First-principles data

| crystal | system | functional | work function φ [eV] |
|---|---|---|---|
| tantalum(IV) sulfide | ultrathin sheet, two layers, parallel, S over S | rev-vdW-DF2 | 5.29 |